Simulation summary

DFT (PBEsol) run on rhombohedral VTaLi₂O₆ [R3] (remark: doubtful) finished: m_e* = 2.02 mₑ